{"compound": "individual Pd atom on an uncovered TiN(100) substrate", "system": "unreacted with the surface", "method": "RPBE", "remark": "the same calculation in r2SCAN+rVV10 missed its lab check", "−E_ads, relative to the free atom (positive for stable adsorption) [eV]": 1.85}
{"compound": "adsorbed Au monomer on clean α-Al2O3(0001)", "system": "unreacted with the surface", "method": "r2SCAN+rVV10", "remark": "this method missed its lab check", "−E_ads, relative to the free atom (positive for stable adsorption) [eV]": 1.23}